Simulation summary

wurtzite ZnO (space group P63mc), Cu on Zn's site, charge +1, spin 1, about C1 symmetry, nucleus: Zn with 4 O at 1.95 to 2.04 Å, 3.21 Å from the atom with the most spin by DD-PBE0 on HSE06 geometries (remark: the isotropic part lacks core polarization) → a_iso(⁶⁷Zn) -3.44 MHz, ⁶⁷Zn anisotropic hyperfine constant b (A∥ = a + 2b) 0.55 MHz